Computed values

formula & case & method & remark & average metal–oxygen bond distance for O bonded to 4 cations at the positively poled surface [Å] & mean net Bader charge of O coordinated to 4 metal atoms at the positive polar face [e] \\
\hline
vacuum-separated HfO₂ (111) slab containing 5 cation planes and constructed from the non-centrosymmetric orthorhombic structure (space group Pca2_1) & c-axis polarization, 3 NH₃ added to each side of the slab, in-plane cell area 45 Å² & r²SCAN+rVV10 & not checked against measurements & 2.19 & -1.35 \\